Task: estimate the vdW-DF-C09 result for Ba3SrTaNbO9 [P3m1].
Answer: computed band gap 3.1 eV

Q: What does WC give for ZnScAlSnN$_4$ [Pm, no. 6]?
A: The computed band gap is 0.8 eV.

Task: estimate the DFT-HSE06 result for ZrV$_2$ [P6$_3$/mmc, no. 194].
Answer: computed band gap 0.0 eV
Experiment gives ZrV2 (Fd-3m) a band gap of 0 eV (a metal, no gap).

Q: What does HSEsol give for ordered Mg$_{0.5}$Zn$_{0.5}$Pb$_3$S$_3$Se [Imm2, no. 44]?
A: The computed band gap is 0.6 eV.